DFT results

PBEsol+DMFT predicts that BaCo2F6 (space group P-31m) has a largest screened d-shell local moment in the paramagnetic phase of 2.931 μ_B and a maximum instantaneous local moment of a d shell of 2.942 μ_B.
PBEsol+DMFT gives TaVAl (space group Imma) a largest screened d-shell local moment in the paramagnetic phase of 0.231 μ_B, a maximum instantaneous local moment of a d shell of 1.881 μ_B and an effective mass enhancement of 1.162.